In experiments on SiO2 (quartz, P3121), the mean surface energy is 0.78 J/m² (powder).
Q: What does non-SCC DFTB (tight binding) give for the (0001) face of alpha-quartz silica [#152] (d_slab = 5.5 Å)?
A: The specific surface energy is 1.6 J/m2.

Q: What does GGA-PBE give for the (110) surface of Ti2Nb5 [C2/m] (9.0 Å film)?
A: The mean nearest-neighbour distance is 2.692 Å, the film thickness t from the outermost nuclear positions is 7.845 Å and the smallest interatomic separation is 2.638 Å.

Measurements on ZrN (Fm-3m) find a work function of 3.9 eV.
Q: What does DFT-LDA give for the (001) surface of rock-salt ZrN [Fm-3m] (6.8 Å film)?
A: The work function φ is 2.4 eV.

Q: What does DFT-LDA give for In2SeS [#187]?
A: The atomic volume is 27 A^3/atom.

Task: estimate the r²SCAN result for the (001) face of TiMo2 [#69] (d_slab = 19.7 Å).
Answer: calculated energy gap 0.0 eV

Task: estimate the r²SCAN result for V2WO8 [#3].
Answer: unit cell dimension a 3.693 Å, lattice constant b 3.972 Å, lattice parameter c 9.811 Å, mass density 4.861 g/cm3, mean nearest-neighbour distance 1.742 Å and mean W–neighbor distance (5 nearest neighbors) 1.863 Å

Task: estimate the GGA-PBE result for a Sn substitutional on Bi (Sn_{Bi}) in BiRuO3 [#161] (1 out of 6) (remark: doubtful).
Answer: density of states N(E) averaged over approximately E_F ± 0.4 eV 0.540 states/eV per atom

Task: estimate the GGA-PBEsol result for a 2D sheet of SnPtSe3S.
Answer: mixing energy relative to isostructural SnPtSe4 and SnPtS4 sheets -1.786 meV per atom

Q: What does MACE-MPA-0 (machine-learned potential) give for the (010) face of hafnium silicate (HfSiO4) [#65] (d_slab = 13.1 Å)?
A: The specific surface energy is 1.1 J/m2.

Task: estimate the revPBE result for WMoSi4 [#12].
Answer: density of states N(E) averaged over approximately E_F ± 0.4 eV 0.119 states/eV per atom

Task: estimate the GGA-PBEsol result for As substituting for Ge in diamond-cubic Ge [Fd-3m] (12.5% As).
Answer: density of states N(E) averaged over approximately E_F ± 0.4 eV 0.316 states/eV per atom

Q: What does GGA-PBE give for the (010) face of molybdenum digermanide (MoGe2) [#62] (d_slab = 3.5 Å)?
A: The specific surface energy is 1.6 J/m2.

Task: estimate the RPBE result for La2YAlO6 [P21].
Answer: calculated energy gap 4.3 eV

Task: estimate the MEAM (force field) result for the (111) surface of L12 Ni3Pt [Pm-3m] (6.2 Å film).
Answer: specific surface energy 1.6 J/m2

Q: What does GGA-PBEsol give for the (100) face of Te8S [#5] (d_slab = 3.7 Å)?
A: The mean nearest-neighbour distance is 2.674 Å, the film thickness t from the outermost nuclear positions is 1.904 Å and the smallest interatomic separation is 2.442 Å.

Task: estimate the GGA-PBEsol result for the (110) surface of AgSe [F-43m] (10.3 Å film).
Answer: density of states N(E) averaged over approximately E_F ± 0.2 eV 0.871 states/eV per atom